Calculated properties

At the DFT (LDA) level, (La, Ga) co-substituted perovskite CaTiO3 (1 La on Ca sites and 1 Ga on Ti sites per 8 formula units) (one quasi-random cell, stress-free) (remark: not checked against measurements) shows a formation energy relative to 0.875 perovskite CaTiO3 + 0.125 perovskite LaGaO3 of 13.3 meV per formula unit.